| crystal | space group | method | remark | mean altermagnetic splitting in HSE06 [eV] |
|---|---|---|---|---|
| La4Ni3O8 | I4/mmm | a test of r2SCAN+U's magnetic order (no splitting calculated) | not an altermagnet | 0.000 |
| V2MgO4 | I4_1/a | a test of r2SCAN+U's magnetic order (no splitting calculated) | not an altermagnet | 0.000 |
| CuPbO2 | Imma | a study of an altermagnet's splitting in HSE06 (with r2SCAN's k-mesh correction) | from a coarse k-mesh | 0.044 |
| iron(II) titanate | Cc | a study of an altermagnet's splitting in HSE06 (with r2SCAN+U's k-mesh correction) | from a coarse k-mesh | 0.024 |
| MnCoF6 | P-1 | a test of r2SCAN+U's magnetic order (no splitting calculated) | not an altermagnet | 0.000 |
| FeSiN2 | Pna21 | HSE06 hybrid DFT | - | 0.017 |
| NiAgF4 | I4_1md | HSE06 hybrid DFT | - | 0.045 |
| alpha-Fe2O5P | - | a study of an altermagnet's splitting in HSE06 (with r2SCAN+U's k-mesh correction) | from a coarse k-mesh | 0.002 |
| Ba4Mn2TiSbO11 | I41md | HSE06 hybrid DFT | - | 0.320 |
| FeMnF6 | C2/c | HSE06 hybrid DFT | - | 0.071 |
| Na2Mn(SO4)2·2H2O | P2_1/c | a test of r2SCAN+U's magnetic order (no splitting calculated) | - | 0.000 |
| V2GaO4 | I4_1/amd | HSE06 hybrid DFT | - | 0.196 |
| Fe3Mn2F15 | C2/c | a study of an altermagnet's splitting in HSE06 (with r2SCAN's k-mesh correction) | from a coarse k-mesh | 0.054 |
| CoEr6Br10 | P-1 | a test of r2SCAN+rVV10's magnetic order (no splitting calculated) | not an altermagnet | 0.000 |
| manganese dioxide | Pbcn | a study of an altermagnet's splitting in HSE06 (with r2SCAN's k-mesh correction) | from a coarse k-mesh | 0.065 |
| Ba2CuO3 | Immm | a test of r2SCAN+U's magnetic order (no splitting calculated) | not an altermagnet | 0.000 |